First-principles data

| Formula | Space group | Theory | Lowest optical-branch frequency at the BZ center (negative for an imaginary mode) [1/cm] | Directionally averaged lattice thermal conductivity κ_L at 300 K [W/m-K] | Directionally averaged lattice thermal conductivity at 300 K without isotope scattering [W/m-K] |
|---|---|---|---|---|---|
| SrAuO2 | C2/m, monoclinic | DFT (PBEsol) | 60.56 | 5.429 | 5.446 |